Computed values

Within rev-vdW-DF2//r2SCAN+rVV10, the etch step SOCl2(g) → 2 Cl (each on 1 W) + SO (on 1 O) (SOCl2 breaking its S-Cl bond) on WO3(001) (monoclinic phase, bare surface) (1.08 nm² cell) (remark: not checked against measurements) is found to have an activation energy from the adsorbed state of 0.56 eV, a TS energy relative to separated reactants of 0.04 eV, an energy barrier for the back reaction of 0.48 eV and a highest overall barrier between any state and a later state on the energy profile of 0.56 eV. Within r2SCAN+rVV10, the reaction WF6 → WF5* + F* (dissociative adsorption) on clean Ir(111) (1.02 nm² cell) (remark: this method missed its lab check on barriers; the saddle may be that of another motion) is found to have an activation energy from the adsorbed state of 0.53 eV, a transition state energy with respect to the isolated reactants of 0.07 eV, an activation energy for the back reaction of 0.14 eV and an energetic span δE, max(E_j − E_i) with state j after state i of 0.53 eV. Within rev-vdW-DF2//r2SCAN+rVV10, the etch step *GaCl2 + HCl(g) → *GaCl2-Cl + H (on 1 As), where Cl is shared with Ga (HCl splitting its H-Cl bond; once the site has reacted with 2 HCl) on clean GaAs(110) surface (1.35 nm² cell) (remark: not checked against measurements; the molecule first splits at other atoms) is found to have a ΔE‡ from an intermediate of 0.93 eV, a barrier height relative to the separated reactants of -0.02 eV and an energy barrier for the reverse reaction, starting from an intermediate of 1.35 eV. Within RPBE//r2SCAN+rVV10, the reaction Ge (adatom) + Ga (top layer) → Ge (top layer) + Ga (adatom) (an adatom's exchange into the top layer) on clean GaN(11-20) surface (1.14 nm² cell) (remark: not checked against measurements) is found to have an E_a, largest rise from a local minimum to a saddle point of 1.07 eV and a back-reaction barrier (largest minimum-to-saddle climb) of 1.59 eV. The ligand transfer F* + SiCl(CH3)3 → Cl* + SiF(CH3)3, which hands Cl to a top Al atom (originally bonded to 3 O and 3 F) on α-Al2O3(0001) slab with a fluorinated surface holding 15.3 F per nm² (1.37 nm² cell) was studied in RPBE//r2SCAN+rVV10 (remark: r2SCAN+rVV10 missed its lab check on barriers; a lower path may exist; a surface atom is also pulled from its site), where its activation energy from the adsorbed state equals 2.59 eV, its TS energy relative to separated reactants equals 2.76 eV, its E_a,rev (from an intermediate) equals 2.59 eV and its overall activation barrier including product desorption (maximum energy increase from any state to a subsequent one) equals 2.76 eV. The etch step Br2(g) → Br (held as an anion, near the surface but with no covalent bond to it) + Br (on the site's own Ge and its neighbour Ge), with the surface's Ge-Ge parted (the first reaction of Br2 near the Ge-Ge back bond of (*Ge)(*GeH)2GeBr) on Ge(110) with one H on each top Ge atom (1.36 nm² cell) was studied in r2SCAN+rVV10 (remark: this method missed its lab check on barriers; a lower path may exist; another bond may react more easily), where its activation energy from the adsorbed state equals 0.77 eV, its TS energy relative to separated reactants equals 0.38 eV, its energy barrier for the back reaction equals 0.21 eV and its highest overall barrier between any state and a later state on the energy profile equals 0.77 eV. Within RPBE//r2SCAN+rVV10, the etch step F2(g) → F (on the site's neighbour Si) + F (on the site's own Si), with the surface's Si-Si parted (the first reaction of F2 near the Si-Si back bond of (*Si)(*SiH)SiF2; once the site has reacted with 1 HF) on Si(110), with one H on each top Si atom (1.25 nm² cell) (remark: r2SCAN+rVV10 missed its lab check on barriers; another bond may react more easily; the saddle may be that of another motion) is found to have an activation energy from the adsorbed state of 0.01 eV, a barrier height relative to the separated reactants of 0.06 eV, an energy barrier for the reverse reaction of 6.41 eV and an overall barrier height (largest energy of any state relative to any preceding state) of 0.06 eV. The etch step (*N)2(*NH)SiF + FNO(g) → (*N)2SiF2 + *NH(NO) (FNO breaking the Si-N back bond (to *NH)) on β-Si3N4(0001) terminated with 6.0 NH2/nm² and 6.0 NH/nm² (1.50 nm² cell) was studied in HSE06-D3(BJ)//r2SCAN+rVV10 with a ωB97M-V cluster correction (remark: r2SCAN+rVV10 missed its lab check on barriers; a lower path may exist), where its activation energy from the adsorbed state equals 1.61 eV, its TS energy relative to separated reactants equals 1.48 eV and its energy barrier for the back reaction equals 0.67 eV. Within HSE06-D3(BJ)//r2SCAN+rVV10, the reaction O-H* + SiI4 → O-SiI3* + HI (first ligand exchange) on α-cristobalite SiO2(101) with a single-silanol density of 4.9 nm⁻² (1.63 nm² cell) (remark: r2SCAN+rVV10 missed its lab check on barriers) is found to have an activation energy from the adsorbed state of 1.10 eV, an E_TS relative to the separated reactants of 0.21 eV, an E(TS) − E(adsorbed products) of 1.33 eV and an overall E_a (max. rise from any state to a later state, incl. desorption) of 1.10 eV. Within r2SCAN+rVV10, the reaction N2H4(g) + Cl* → N2H3* + HCl(g) (exchange with a surface group; the molecule's H atom bonds to the surface group's Cl atom, and the rest of the molecule stays on the surface) at a surface Ga atom on otherwise bare GaN(10-10) (a neighbouring N bears H, 1.32 nm² cell) (remark: not checked against measurements; a lower path may exist; the products lie above the transition state; the saddle covers only part of the step; the saddle may be that of another motion) is found to have an activation energy from the adsorbed state of 1.73 eV, a transition state energy with respect to the isolated reactants of -0.63 eV and an effective energy barrier including the desorption step (largest climb from any state to any later state) of 2.77 eV. The reaction Ge-O + CH3OH → Ge-OCH3 + H-O of one molecule with one Ge-O bond in GeO2 in non-crystalline form (at the bond with the lowest transition state found) was studied in r2SCAN+rVV10 (remark: barely checked against measurements; a learned potential made the glass; probably about 0.2 eV too low, to judge by coupled cluster on molecules; the attacked bond doesn't fully break), where its activation energy relative to the molecule's lowest-energy state next to the bond equals 0.55 eV. The etch step *In + *OH + HF(g) + NH3(g) → *In-F + H2O(g) + NH3(g) (HF turning OH into H2O, with NH3 as the proton's relay) on hydroxylated C-type (bixbyite) In2O3(111) with 3.4 bridging OH per square nanometre (1.78 nm² cell) was studied in HSE06-D3(BJ)//r2SCAN+rVV10 (remark: not checked against measurements; a higher saddle may lie on the way; the barrier may be largely the molecule's release from another site; the saddle covers only a later part of the step), where its activation energy from the adsorbed state equals 0.31 eV and its barrier height relative to the separated reactants equals -1.70 eV. The reaction O-H* + Ti(OiPr)4 → O-Ti(OiPr)3* + iPrOH (first ligand exchange) on hydroxylated monoclinic-phase ZrO2(-111) at 4.5 bridging OH per nm² (1.33 nm² cell) was studied in rev-vdW-DF2//r2SCAN+rVV10 (remark: r2SCAN+rVV10 missed its lab check on barriers), where its activation energy from the adsorbed state equals 0.77 eV, its E_TS relative to the separated reactants equals -2.12 eV, its E(TS) − E(adsorbed products) equals 0.06 eV and its overall E_a (max. rise from any state to a later state, incl. desorption) equals 0.77 eV. The reaction N2H4 → NH2* + NH2* (dissociative adsorption) on bare Nb(110) (1.23 nm² cell) was studied in RPBE//r2SCAN+rVV10 (remark: r2SCAN+rVV10 missed its lab check on barriers), where its activation energy from the adsorbed state equals 0.50 eV, its transition state energy with respect to the isolated reactants equals -0.32 eV and its activation energy for the back reaction equals 3.29 eV. The reaction TiCl2* → TiCl* + Cl* (further dissociation; following TiCl4 → TiCl3* + Cl* and then TiCl3* → TiCl2* + Cl*; the grafted Ti is bonded to four W of the surface) on bare W(110) (1.13 nm² cell) was studied in RPBE//r2SCAN+rVV10 (remark: not checked against measurements), where its E_a equals 0.77 eV and its activation energy for the back reaction equals -0.01 eV. Within rev-vdW-DF2//r2SCAN+rVV10, the reaction H2(g) + CH3* → H* + CH4(g) (exchange with a surface group; the molecule's H atom bonds to the surface group's C atom, and the rest of the molecule stays on the surface) at a surface In atom on otherwise bare InP(110) (a neighbouring P bears H, 1.47 nm² cell) (remark: not checked against measurements) is found to have an activation energy from the adsorbed state of 1.24 eV, a transition state energy with respect to the isolated reactants of 1.16 eV, a reverse activation barrier measured from the adsorbed final state of 1.43 eV and an effective energy barrier including the desorption step (largest climb from any state to any later state) of 1.24 eV. The reaction Si2H6(g) → SiH3* + SiH3* (dissociative adsorption; SiH3 goes to the Ga atom and SiH3 to the P atom) at the two atoms of one dimer (bare Ga and bare P) on clean GaP(001)-2×4 with mixed dimers (2.36 nm² cell) was studied in r2SCAN+rVV10 (remark: this method missed its lab check on barriers; the path's product lies well above the lowest), where its activation energy from the adsorbed state equals 1.00 eV, its E_TS relative to the separated reactants equals 0.57 eV, its backward energy barrier equals 0.52 eV and its overall barrier height, max(E_j − E_i) over all states i and later states j equals 1.00 eV. The reaction O-H* + O-Zr(NEtMe)3* → (O)2Zr(NEtMe)2* + HNEtMe (later ligand exchange; following O-H* + Zr(NEtMe)4 → O-Zr(NEtMe)3* + HNEtMe; the grafted Zr is bonded to one O and one OH of the surface) on hydroxylated (0001) slab of hexagonal La2O3 bearing 10.0 OH per square nanometer of surface (1.20 nm² cell) was studied in HSE06-D3(BJ)//r2SCAN+rVV10 (remark: r2SCAN+rVV10 missed its lab check on barriers), where its E_a equals 0.26 eV, its reverse activation barrier measured from the adsorbed final state equals 0.73 eV and its effective energy barrier including the desorption step (largest climb from any state to any later state) equals 0.82 eV. Within HSE06-D3(BJ)//r2SCAN+rVV10, the reaction H2(g) + CH3* → H* + CH4(g) (exchange with a surface group; the molecule's H atom bonds to the surface group's C atom, and the rest of the molecule stays on the surface) at a surface Ga atom on otherwise bare GaSb(110) (a neighbouring Sb bears H, 1.58 nm² cell) (remark: not checked against measurements) is found to have an activation energy from the adsorbed state of 1.53 eV, a transition state energy with respect to the isolated reactants of 1.42 eV, a reverse activation barrier measured from the adsorbed final state of 1.71 eV and an effective energy barrier including the desorption step (largest climb from any state to any later state) of 1.53 eV. Within HSE06-D3(BJ)//r2SCAN+rVV10, the etch step *Zn + *SH + HI(g) → *Zn-I + H2S(g) (HI turning SH into H2S) on sphalerite-structure ZnS(110), one H2S for every top Zn, with one third split into SH plus H (1.22 nm² cell) (remark: not checked against measurements; a higher saddle may lie on the way; no saddle was found) is found to have a reaction barrier with respect to the path's starting point of 0.39 eV. The reaction CoCp(CO)2 → Co(C5H5)(CO)* + CO* (dissociative adsorption) on clean Cu(111) (0.88 nm² cell) was studied in RPBE//r2SCAN+rVV10 (remark: r2SCAN+rVV10 missed its lab check on barriers; a structure isn't fully relaxed), where its activation energy from the adsorbed state equals 0.32 eV, its transition state energy with respect to the isolated reactants equals 1.01 eV, its activation energy for the back reaction equals 0.52 eV and its energetic span δE, max(E_j − E_i) with state j after state i equals 1.01 eV. The reaction GeCl4(g) → GeCl3* + Cl* (dissociative adsorption; GeCl3 goes to the Ge atom and Cl to the Sn atom) at the two atoms of one dimer (bare Ge and bare Sn) on H-terminated Ge(001)-(2×1) except at the reaction site (2.56 nm² cell) was studied in HSE06-D3(BJ)//r2SCAN+rVV10 with a ωB97M-V cluster correction (remark: r2SCAN+rVV10 missed its lab check on barriers; the saddle covers only part of the step), where its activation energy from the adsorbed state equals 1.05 eV and its transition state energy with respect to the isolated reactants equals 0.43 eV. Within RPBE//r2SCAN+rVV10, the etch step *HfF2 + HF(g) → *HfF2-F + H (on 1 O), where F is shared with Hf (HF splitting its H-F bond; once the site has reacted with 2 HF) on bare monoclinic HfO2(001) (1.06 nm² cell) (remark: not checked against measurements; a barrierless path may exist; a higher saddle may lie on the way; a lower path may exist; the saddle covers only a later part of the step; the saddle may be that of another motion; the surface is metastable, as it has a lower form) is found to have an activation energy from the adsorbed state of 0.14 eV and a TS energy relative to separated reactants of 0.08 eV. Within r2SCAN+rVV10, the etch step (*NH)2(*O)Si(OH) + HF(g) + H2O(g) → (*NH)2(*O)SiF + H2O(g) + H2O(g) (HF replacing OH, with H2O as the proton's relay) on amorphous Si2N2O with NH2, OH and NH surface densities of 1.7, 3.4 and 3.4 nm⁻², respectively (at the Si that starts bonded to O at 1.62, O at 1.66, N at 1.70 and N at 1.73 Å, whose 1.62 Å bond breaks, 1.18 nm² cell) (remark: this method missed its lab check on barriers; a higher saddle may lie on the way; its edge-sharing tetrahedra may be unusually reactive; one patch of a glass that a learned potential made; one site of one small amorphous model; the saddle may be that of another motion; the surface is metastable, as it has a lower form) is found to have an activation energy from the adsorbed state of 1.26 eV, a barrier height relative to the separated reactants of -0.42 eV, an E(TS) − E(adsorbed products) of 0.73 eV and an overall E_a (max. rise from any state to a later one, incl. desorption) of 1.40 eV.